Within DFT-PBEsol, an individual Ag atom on the (111) surface of Rh is found to have a distance to the nearest Rh atom (at the easiest hop's saddle) of 2.61 Å, a height above the clean surface's outermost atom (at the easiest hop's saddle) of 2.20 Å, a Bader charge (at the easiest hop's saddle) of 0.13 e and a magnitude of its Hirshfeld spin moment (at the easiest hop's saddle) of 0.00 μB.